DFT results

At the r2SCAN+rVV10//rev-vdW-DF2 level, Mo(PF2)2(PF3)2 adsorbed on Mo(110) (remark: the same calculation in rev-vdW-DF2 missed its lab check; some starts fell apart, so it may be short-lived) shows a formation energy (against Mo(s), HF(g), PH3(g) and H2(g)) of -10.94 eV.

At the HISS level, N on O's site in amorphous InGaZnO4 of low density (5.24 g/cm³) (at an O site originally bonded to Zn at 1.99 Å, Zn at 2.00 Å, In at 2.05 Å, In at 2.16 Å, Fermi level at the conduction band minimum, against ½N2 and ½O2) (remark: a learned potential made the glass; not checked against measurements, and a related check on crystals missed; one site in one model) shows a formation energy (charge +1) of 6.24 eV and a formation energy (charge -1) of 3.60 eV.

At the HSE06 (relaxed in HSE06) level, one F atom replacing one O atom in amorphous In-Ga-Zn oxide (In:Ga:Zn atomic ratio 1:3:2) (at an O site originally bonded to Ga at 1.85 Å, Ga at 1.87 Å, Ga at 1.89 Å, Fermi level at the conduction band minimum, against ½F2 and ½O2) (remark: a learned potential made the glass; not checked against measurements; one site in one model; the ion has left its site, so it's more like an interstitial near a neutral vacancy) shows a formation energy (charge -1) of 1.07 eV.

According to RPBE//rev-vdW-DF2, Al(CH₂CHCH₂)(N(CH₃)₂) on NiAl(110), mixed Al/Ni termination (remark: the same calculation in rev-vdW-DF2 missed its lab check) has a formation energy (against Al(s), CH4(g), NH3(g) and H2(g)) of 4.99 eV.

According to DD-PBE0, F interstitial in amorphous Ga-Zn-O (Ga:Zn = 5:1) (at a site where it rests at charge -1 as a fluoride ion, with F bonded to Ga at 1.94 Å, Ga at 2.02 Å, Fermi level at the conduction band minimum, against ½F2) (remark: a learned potential made the glass; not checked against measurements; one site in one model) has a formation energy (charge -1) of -4.27 eV.

According to optB88-vdW//rev-vdW-DF2, acac adsorbed on Ru(10-11) (acac: acetylacetonate) (remark: the same calculation in rev-vdW-DF2 missed its lab check) has a formation energy (against CH4(g), H2O(g) and H2(g)) of 2.97 eV.

At the HSE level, interstitial F in amorphous In-Ga-Zn-O with an In:Ga:Zn atomic ratio of 3:1:1 (at a site where it rests at charge -1 as a fluoride ion, with F bonded to In at 2.23 Å, In at 2.35 Å, In at 2.52 Å, Fermi level at the conduction band minimum, against ½F2) (remark: a learned potential made the glass; not checked against measurements; one site in one model) shows a formation energy (charge -1) of -2.96 eV.

According to r2SCAN+rVV10//rev-vdW-DF2, F-precovered Ir(111) (9.7 F per nm²) with adsorbed N(CH₃)₂ (1.03 nm² cell) (remark: the same calculation in rev-vdW-DF2 missed its lab check on clean surfaces) has a formation energy (against CH4(g), NH3(g) and H2(g)) of 0.16 eV and a change in adsorption energy from the clean surface (positive if weaker) of -1.04 eV.

According to rev-vdW-DF2, SiBrI on the Sc/Si-terminated ScSi(010) surface (c < a < b setting) (remark: this method missed its lab check; some starts fell apart, so it may be short-lived) has a formation energy (against HBr(g), SiH4(g), HI(g) and H2(g)) of -3.34 eV.

According to RPBE//rev-vdW-DF2, O-precovered Rh(111) (6.0 O per nm²) with adsorbed RhCl(PF₃) (1.01 nm² cell) (remark: the same calculation in rev-vdW-DF2 missed its lab check on clean surfaces) has a formation energy (against Rh(s), HCl(g), HF(g), PH3(g) and H2(g)) of -1.02 eV and a change in adsorption energy from the clean surface (positive if weaker) of 0.83 eV.

At the HSE level, interstitial F in amorphous In-Ga-Zn-O with an In:Ga:Zn atomic ratio of 2:1:3 (mean over sites, Fermi level at the conduction band minimum, against ½F2) (remark: a learned potential made the glass; not checked against measurements) shows a formation energy (charge -1) of -2.94 eV.

According to r²SCAN, interstitial H near the a-SiO₂/a-InGaZnO₄ interface in structure model 2 (5.0 Å into the amorphous InGaZnO4 from interface 1, bonded to 1 O at charge +1, bonded to 2 In at charge -1, Fermi level at the VBM of amorphous InGaZnO4, against H2 molecules) (remark: one site in one model; not checked against measurements) has a formation energy (charge +1) of -2.00 eV and a formation energy (charge -1) of 2.98 eV.

At the r2SCAN+rVV10//rev-vdW-DF2 level, ring-C6 adsorbed on Si-terminated tetragonal MoSi2(112) (ring-C6: a ring of bare carbon atoms) (remark: the same calculation in rev-vdW-DF2 missed its lab check; a pose that displaces a surface atom is lower) shows a formation energy (against CH4(g) and H2(g)) of 13.29 eV.

At the DD-PBE0 level, interstitial O in amorphous Ga-Zn oxide (Ga:Zn = 1:5) (at a site where it rests at charge 0 as a peroxide ion, with O bonded to Zn at 1.97 Å, Zn at 2.26 Å, Zn at 2.31 Å, Zn at 2.35 Å, and O bonded to Zn at 2.01 Å, Zn at 2.16 Å, Fermi level at the conduction band minimum, against ½O2) (remark: a learned potential made the glass; not checked against measurements, and a related check on crystals missed; one site in one model) shows a formation energy (charge 0) of 0.62 eV and a formation energy (charge -2) of -2.31 eV.

According to r2SCAN+rVV10//rev-vdW-DF2, SiIOC(CH3)(CHC(CH3)(O)) adsorbed on Si-terminated MnP-type RhSi(011) (axes b < a < c) (remark: the same calculation in rev-vdW-DF2 missed its lab check) has a formation energy (against CH4(g), H2O(g), SiH4(g), HI(g) and H2(g)) of 1.42 eV.

At the r2SCAN+rVV10//rev-vdW-DF2 level, SiH₃SiH₂SiH₂/NiSi(111) (Ni/Si termination, Cp precoverage 1.9 nm⁻²) (1.54 nm² cell) (remark: the same calculation in rev-vdW-DF2 missed its lab check on clean surfaces) shows a formation energy (against SiH4(g) and H2(g)) of -1.18 eV.

At the HISS level, an interstitial O2 molecule in amorphous In-Ga-Zn oxide (In:Ga:Zn = 2:3:1) (at a site beside a void where it rests at charge 0 as a triplet O2 molecule, with O bonded to no metal, and O bonded to no metal, Fermi level at the conduction band minimum, against O2 gas) (remark: a learned potential made the glass; not checked against measurements, and a related check on crystals missed; without dispersion; one site in one model; includes a lasting rearrangement of the glass) shows a formation energy (charge -1) of 0.06 eV.

At the optB88-vdW//rev-vdW-DF2 level, surface-bound CH₃C(C)CH₂ on aluminum-terminated RuAl(100) (remark: the same calculation in rev-vdW-DF2 missed its lab check) shows a formation energy (against CH4(g) and H2(g)) of 3.95 eV.

According to optB88-vdW//rev-vdW-DF2, SiH₃SiH₂* on Si-terminated CoSi₂(111) precovered by SiCl* at 5.4 nm⁻² (1.12 nm² cell) (remark: the same calculation in rev-vdW-DF2 missed its lab check on clean surfaces) has a formation energy (against SiH4(g) and H2(g)) of -0.80 eV.